DFT results

h-BN (space group P6_3/mmc, hexagonal), Al–Be complex (Al(B)–Be(B)), at the measured lattice, charge 0, spin 1/2, about C1 symmetry, nucleus: Be with 3 N at 1.54 to 1.59 Å, part of the defect, 1.59 Å from the atom with the most spin by HSE06 => principal ⁹Be hyperfine coupling smallest in magnitude 1.68 MHz, ⁹Be hyperfine tensor principal value intermediate in absolute size 6.42 MHz, principal ⁹Be hyperfine coupling largest in magnitude 7.12 MHz